DFT results

Compound  Space group  System  Theory  Remark  Result
Sr2HfTiO6  Amm2  biaxially strained by -2.4% in the (001) plane  MACE-MPA-0+D3(BJ) (machine-learned potential)  -  energy relative to the unstrained structure 16.04 meV/atom; direction-averaged in-plane stress σip (positive for tension) -8.405 GPa
Ba2ZrTiO6  Amm2  +1% uniaxial strain parallel to [100]  rigid-ion Morse (force field)  doubtful  energy relative to the unstrained structure 1.045 meV/atom; applied uniaxial stress (σ > 0 for tension) 2.377 GPa
TaNb6N7  P-6m2  +2.4% (0001) biaxial strain, out-of-plane dimension fixed  MACE-MPA-0 (machine-learned potential)  -  energy relative to the unstrained structure 34.51 meV/atom; direction-averaged in-plane stress σip (positive for tension) 19.90 GPa
MoWO6  P4mm  +1.5% uniaxial strain parallel to [100]  PET-MAD-S 1.6 (machine-learned potential)  -  energy relative to the unstrained structure 1.991 meV/atom; applied uniaxial stress (σ > 0 for tension) 3.050 GPa
MnFeNi2  Pmmm  -1.2% uniaxial strain parallel to [001]  MEAM (force field)  -  energy relative to the unstrained structure 1.043 meV/atom; applied uniaxial stress (σ > 0 for tension) -2.444 GPa
NbVO4  Pmn21  +1.5% uniaxial strain parallel to [010]  PET-OMat-S (machine-learned potential)  -  energy relative to the unstrained structure 0.994 meV/atom; applied uniaxial stress (σ > 0 for tension) 1.838 GPa
LiHS (lithium hydrosulfide)  Pmc21  -3% axial strain along [010] at fixed cross-section  MACE-MPA-0 (machine-learned potential)  -  energy relative to the unstrained structure 2.032 meV/atom; applied uniaxial stress (σ > 0 for tension) -1.407 GPa
TiHfSi  P63/mmc  biaxially strained by +2.4% in the (0001) plane  PET-OMAD-S (machine-learned potential)  -  energy relative to the unstrained structure 17.00 meV/atom; direction-averaged in-plane stress σip (positive for tension) 6.698 GPa
BaB6  Pm-3m  -1.5% biaxial strain in the (111) plane  DFT-PBEsol  -  energy relative to the unstrained structure 5.307 meV/atom; direction-averaged in-plane stress σip (positive for tension) -5.199 GPa
WGeSiO6  P2  -1.5% uniaxial strain parallel to [001]  MACE-MPA-0 (machine-learned potential)  -  energy relative to the unstrained structure 0.313 meV/atom; applied uniaxial stress (σ > 0 for tension) -0.377 GPa
GeTiCSn  Pmm2  biaxially strained by +1% in the (001) plane  PET-OMAD-S (machine-learned potential)  -  energy relative to the unstrained structure 0.633 meV/atom; direction-averaged in-plane stress σip (positive for tension) 0.507 GPa
tetragonal potassium hydrogen difluoride  -  -0.75% uniaxial strain parallel to [110]  MACE-MPA-0+D3(BJ) (machine-learned potential)  -  energy relative to the unstrained structure 0.148 meV/atom; applied uniaxial stress (σ > 0 for tension) -0.456 GPa
MgHg3Zn2S6  P3m1  -2.25% uniaxial strain parallel to [0001]  DFT-PBE  -  energy relative to the unstrained structure 3.107 meV/atom; applied uniaxial stress (σ > 0 for tension) -1.726 GPa
galena (lead(II) sulfide)  Fm-3m  +1.5% axial strain along [001] at fixed cross-section  PET-OMat-S (machine-learned potential)  -  energy relative to the unstrained structure 2.084 meV/atom; applied uniaxial stress (σ > 0 for tension) 1.603 GPa
LaScB2O6  R-3  +1.5% uniaxial strain parallel to [11-20]  SCAN  -  energy relative to the unstrained structure 1.268 meV/atom; applied uniaxial stress (σ > 0 for tension) 2.494 GPa
YScIn2N4  Cm  +1.5% shear strain between [001] and [010]  DFT-PBEsol  -  energy relative to the unstrained structure 0.935 meV/atom; σ_shear 1.591 GPa
GaB12C2  R-3m  -2.4% uniaxial strain parallel to [0001]  DFT-PBEsol  -  energy relative to the unstrained structure 6.821 meV/atom; applied uniaxial stress (σ > 0 for tension) -11.46 GPa
MgZnO2  Cm  -1% uniaxial strain parallel to [100]  rigid-ion Morse (force field)  -  energy relative to the unstrained structure 0.291 meV/atom; applied uniaxial stress (σ > 0 for tension) -0.799 GPa
cubic perovskite rubidium zinc fluoride  Pm-3m  shear strain of +2.25% between the [110] and [001] directions  DFT-PBE  -  energy relative to the unstrained structure 0.866 meV/atom; σ_shear 0.832 GPa
Tl5Te3  I4/mcm  biaxially strained by -2% in the (100) plane  PET-OMat-S (machine-learned potential)  -  energy relative to the unstrained structure 3.616 meV/atom; direction-averaged in-plane stress σip (positive for tension) -0.899 GPa
K2TaNbO6  R3m  biaxially strained by -3% in the (11-20) plane  DFT-r2SCAN  doubtful  energy relative to the unstrained structure 26.96 meV/atom
SnSi2Ge3  Imm2  -2% uniaxial strain along [010]  GFN1-xTB (tight binding)  -  energy relative to the unstrained structure 3.030 meV/atom; applied uniaxial stress (σ > 0 for tension) -2.001 GPa
Ti2CrMoAl12  P4/mmm  +2.25% axial strain along [100] at fixed cross-section  MACE-MPA-0 (machine-learned potential)  -  energy relative to the unstrained structure 4.135 meV/atom; applied uniaxial stress (σ > 0 for tension) 3.817 GPa
HfZrS2Se2  Pm  +1.6% uniaxial strain along [010]  PBE+D3(BJ)  -  energy relative to the unstrained structure 2.120 meV/atom; applied uniaxial stress (σ > 0 for tension) 1.882 GPa
AlSb (aluminum antimonide)  F-43m  biaxially strained by -3.6% in the (001) plane  DFT-r2SCAN  -  energy relative to the unstrained structure 22.74 meV/atom; direction-averaged in-plane stress σip (positive for tension) -3.570 GPa
TiSiO4 (titanium orthosilicate)  I-4  +1% (110) biaxial strain, out-of-plane dimension fixed  rigid-ion Morse (force field)  -  energy relative to the unstrained structure 2.819 meV/atom; direction-averaged in-plane stress σip (positive for tension) 2.208 GPa
Au3CuSn4  C2/m  -1% biaxial strain in the (001) plane  PET-OMAD-S (machine-learned potential)  -  energy relative to the unstrained structure 1.324 meV/atom; direction-averaged in-plane stress σip (positive for tension) -1.034 GPa
SiGe7  Amm2  +1.2% shear strain between [100] and [010]  GFN1-xTB (tight binding)  -  energy relative to the unstrained structure 0.299 meV/atom; σ_shear 0.333 GPa
RbNaH2O2  Pm  -3% uniaxial strain parallel to [001]  DFT-PBEsol  -  energy relative to the unstrained structure 1.760 meV/atom; applied uniaxial stress (σ > 0 for tension) -1.034 GPa
Cd2SeTe  R3m  biaxially strained by +1% in the (0001) plane  DFT-PBEsol  -  energy relative to the unstrained structure 1.241 meV/atom; direction-averaged in-plane stress σip (positive for tension) 0.761 GPa
Sc3InN4  Pm-3m  biaxially strained by -2.4% in the (001) plane  DFT-PBE  -  energy relative to the unstrained structure 18.00 meV/atom; direction-averaged in-plane stress σip (positive for tension) -10.47 GPa
TiSi2O6  C222  -2% uniaxial strain along [100]  PET-OMat-S+D3(BJ) (machine-learned potential)  -  energy relative to the unstrained structure 1.918 meV/atom; applied uniaxial stress (σ > 0 for tension) -1.832 GPa